Calculated properties

## KHf10O2N9 [P-3m1]
r2SCAN results
ΔH_f: -2.07 eV/atom

## CoSc10AlTa2Nb10O48 [P1]
r2SCAN results
ΔH_f: -3.25 eV/atom